| Compound | Space group | System | Functional | Remark | Nuclear quadrupole coupling constant (NQCC) of gallium-69 [MHz] | Spin density integrated over the atom's Voronoi cell [electrons] |
|---|---|---|---|---|---|---|
| GaN | - | defect pair of a nitrogen self-interstitial and a nitrogen self-interstitial, charge +1, spin 1/2, about C1 symmetry, nucleus: Ga with 4 N at 1.93 to 1.94 Å, 2.72 Å from the atom with the most spin | r2SCAN on HSE06 geometries | - | 15.6 | 0.007 |
| InGaZnO4 | P2/m | vacancy of Ga next to a vacancy of O, Ga and Zn ordered in rows, charge 0, spin 1/2, on the O site with 2 Ga and 2 Zn at a mean 1.99 Å, about C1 symmetry, nucleus: Ga with 5 O at 1.88 to 2.12 Å, 3.86 Å from the atom with the most spin | r2SCAN on HSE06 geometries | - | 13.0 | 0.001 |
| β-Ga2O3 | - | defect pair of a substitutional nitrogen impurity at the oxygen site and hydrogen in an interstitial position, charge +1, spin 1/2, on the O site with 3 Ga at a mean 1.87 Å, about C1 symmetry, nucleus: Ga with 3 O at 1.83 to 1.87 Å and 1 N at 1.89 Å, 1.89 Å from the atom with the most spin | r2SCAN on HSE06 geometries | this charge is never the stable one | 15.1 | -0.003 |